* Au-Ag-Cu-Sn compound AuAg₄CuSn₄ (Pm), +2% biaxial strain in the (001) plane, other dimensions held: DFT (PBEsol) ΔE vs. the undeformed cell 7.976 meV atom⁻¹, average of the two in-plane principal stresses (tension taken as positive) 3.104 GPa
* Rh-Ni compound RhNi₇ (Fm3̄m), -2.4% biaxial strain in the (001) plane, other dimensions held: DFT-LDA ΔE vs. the undeformed cell 22.32 meV atom⁻¹, average of the two in-plane principal stresses (tension taken as positive) -15.09 GPa
* V-Re-Fe compound VReFe₄ (F4̄3m), +2% biaxial strain in the (001) plane, other dimensions held: MACE-MPA-0 (machine-learned potential) ΔE vs. the undeformed cell 14.27 meV atom⁻¹, average of the two in-plane principal stresses (tension taken as positive) 8.968 GPa
* B7N3P3As (Imm2), +2.4% uniaxial strain along [001]: r2SCAN meta-GGA ΔE vs. the undeformed cell 6.766 meV atom⁻¹, uniaxial stress (tension positive) 9.988 GPa
* InGaS3 (Cmc21), +1% uniaxial strain along [001], other dimensions held: PET-OMAD-S+D3(BJ) (machine-learned potential) ΔE vs. the undeformed cell 0.808 meV atom⁻¹, uniaxial stress (tension positive) 1.206 GPa
* MgHg5S2Te4 (P3m1), -1.2% biaxial strain in the (0001) plane: PET-MAD-S 1.6+D3(BJ) (machine-learned potential) ΔE vs. the undeformed cell 2.118 meV atom⁻¹, average of the two in-plane principal stresses (tension taken as positive) -0.895 GPa
* scandium telluride (Sc₂Te₃) (Fddd), +1.5% biaxial strain in the (100) plane, other dimensions held: vdW-DF2 ΔE vs. the undeformed cell 3.268 meV atom⁻¹, average of the two in-plane principal stresses (tension taken as positive) 1.123 GPa
* Ti₃Ni₄Ge₂Si₂ (Immm), +2% biaxial strain in the (001) plane, other dimensions held: SevenNet-0 (machine-learned potential) ΔE vs. the undeformed cell 11.23 meV atom⁻¹, average of the two in-plane principal stresses (tension taken as positive) 6.476 GPa